| crystal | case | functional | result |
|---|---|---|---|
| gaseous nOctSH⁺ | doublet, cation of: 1-octanethiol | ωB97X-D3(BJ) | shortest C–H bond 1.100 angstrom; longest C–H bond length 1.189 angstrom; smallest carbon-carbon bond distance 1.514 angstrom; greatest internuclear distance between two C atoms bonded to each other 1.533 angstrom; d(C-S) 1.800 angstrom; d(S-H) 1.350 angstrom |
| gaseous HNMe2⁺ | doublet, cation of: dimethylamine | ωB97X-D3(BJ) | shortest C–H bond 1.089 angstrom; longest C–H bond length 1.103 angstrom; d(C-N) 1.433 angstrom; d(N-H) 1.019 angstrom |